rhombohedral O6TeZn3 (No. 146), under biaxial strain of -2.4% in the (0001) plane by DFT-PBEsol -> hole mass (harmonic mean over directions) 1.924 m_e, mean in-plane stress, positive in tension -8.534 GPa
orthorhombic Al2LaLuO6 (No. 51), -3.6% biaxial strain parallel to (010), zero out-of-plane strain by DFT-PBE -> mean distance to the nearest neighbour 1.934 Å, shortest distance from Lu to its first shell of neighbours 2.180 Å, longest distance from Lu to its first shell of neighbours 2.307 Å